DFT results

1. α-cristobalite SiO2(101) with a single-silanol density of 4.9 nm⁻², band of the O-H stretch of weakly hydrogen-bonded OH bonded to Si (one mode per cell) at the reacting site after the step O-H* + Hf(MeCp)2Me(OMe) → O-Hf(MeCp)2Me* + MeOH, lateral cell size 1.6 nm²: r²SCAN+rVV10 (remark: not checked against measurements; the product may have lower forms) infrared intensity (per cell, field normal to the surface) 15 km/mol
2. a-InGaZnO4 (6.9 OH/nm²), band of the O-H stretch of hydrogen-bonded OH bonded to Ga and In (one mode per cell) at the reacting site after the step O-SiH3* + H2O → O-SiH2(OH)* + H2 (earlier: SiH3(NiPr2) binds at O-H and loses NiPr2 as HNiPr2), lateral cell size 1.2 nm²: PBEsol (remark: not checked against measurements; one small patch, and a learned potential made the glass; the product may have lower forms; rough, from few k-points) infrared intensity (per cell, summed over both in-plane directions) 2700 km/mol
3. Si(100)-(2×1), with one H on each dimer atom, band of the bend of BH bonded to B and Si (mixed with the torsion of BH2 bonded to B; wag of BH2 bonded to B; the lower in wavenumber of 2 such; one mode per cell) at the reacting site after the step Si-H* + B2H6 → Si-B2H5* + H2, 1.2 nm² cell: r²SCAN+rVV10 (remark: not checked against measurements; the product may have lower forms) infrared intensity (per cell, field normal to the surface) 0.0 km/mol
4. β-Si3N4(0001) functionalized with NH2 at 6.0/nm² and NH at 6.0/nm², band of the rock of CH2 bonded to two C (mixed with the rock of CH3 bonded to C; one mode per cell) at the reacting site after the step N-H* + Ru(EtCp)(dmpd) → N-Ru(EtCp)* + Hdmpd (dmpd = 2,4-dimethylpentadienyl), lateral cell size 1.5 nm²: r²SCAN+rVV10 (remark: not checked against measurements; the product may have lower forms) infrared intensity (per cell, field normal to the surface) 4.0 km/mol
5. hydroxylated α-Al2O3(0001) surface with 15.3 bridging OH groups per nm², band of the bend of OH bonded to three Al (the lower in wavenumber of 2 such; one mode per cell) at the reacting site after the step O-SiMe3* + Al2Me6 → O-Al2Me5* + SiMe4 (earlier: SiMe3(NMe2) binds at O-H and loses NMe2 as HNMe2), lateral cell size 1.4 nm²: PBEsol (remark: not checked against measurements; the product may have lower forms; less sure, as it couples to atoms that were held) infrared intensity (per cell, field normal to the surface) 8.6 km/mol